Compound  Space group  System  Method  Remark  Result  experimental value
Ge2OF2  C2/m  under biaxial strain of -0.5% in the (001) plane  r2SCAN+rVV10  doubtful: two programs disagree under rev-vdW-DF2  cell length b 7.632 Å; average nearest-neighbor distance ⟨dNN⟩ 1.913 Å; longest Ge–neighbour distance in the first coordination sphere 1.927 Å  -
RbBi2  Fd-3m  -  PBEsol  -  E_form -0.31 eV per atom  -
Zn3O4  Fd-3m  +2.4% biaxial strain in the (111) plane  RPBE  -  calculated energy gap 0.00 eV  -
rutile hafnium oxide  P42/mnm  -  PBE0@PBE  -  calculated energy gap 6.60 eV  HfO2 (phase not stated): band gap 5.8 eV (approximate value)